First-principles data

formula  space group  functional  remark  result
CaAuSi  P63/mmc  r2SCAN  -  local magnetic moment on Ca 0.03 μ_B; local magnetic moment on Au 0.05 μ_B; local magnetic moment on Si 0.09 μ_B
Sr3Pd2Al3  Pnma  r2SCAN  -  number of electrons in occupied 4d states per Pd atom 9.4; mean energy of the filled palladium 4d states measured from the Fermi level -3.42 eV; number of electrons in occupied 3p states per Al atom 2.5; mean energy of the filled aluminum 3p states measured from the Fermi level -1.86 eV
Ru2Zr3Mg  P4/mmm, tetragonal  r2SCAN  metallic, and in good metals electrons carry most of the heat  ratio of bulk modulus to shear modulus 1.94; longitudinal speed of sound 5.34 km s⁻¹; shear sound velocity 2.95 km s⁻¹; mean sound velocity vm 3.29 km s⁻¹; Debye temperature (ΘD) 369 K; κ_min 0.89 W m-1 K-1
Cu2PbCs2Br6  C2/m, monoclinic  HSE06  -  theoretical minimum direct band gap 2.90 eV; theoretical fundamental gap including spin–orbit effects 2.46 eV; theoretical minimum direct band gap with spin-orbit coupling 2.61 eV
LaCr2Si2C  P4/mmm  r2SCAN  -  La 5d contribution to N(EF) in states per eV per La atom 0.56; La 4f contribution to N(EF) in states per eV per La atom 0.076; Cr 3d contribution to N(EF) in states per eV per Cr atom 0.69; Si 3p contribution to N(EF) in states per eV per Si atom 0.18; C 2p contribution to N(EF) in states per eV per C atom 0.16
CrIn2BiO6  R3, rhombohedral  r2SCAN+SOC  -  μ_orb of Cr (spins ∥ c) -0.036 μ_B; Cr orbital magnetic moment (spin quantization axis along a) -0.034 μ_B
AlGa2Ru3  Cmmm, orthorhombic  r2SCAN  -  elastic stiffness constant C11 385 GPa; elastic stiffness constant C12 122 GPa; elastic stiffness constant C13 170 GPa; elastic stiffness constant C22 385 GPa; elastic stiffness constant C23 170 GPa; elastic stiffness constant C33 339 GPa
Bi2InMg2  P2_1/m, monoclinic  r2SCAN+rVV10  -  optical dielectric constant (real part, 633 nm) 8.7; imaginary permittivity ε″ at 633 nm 27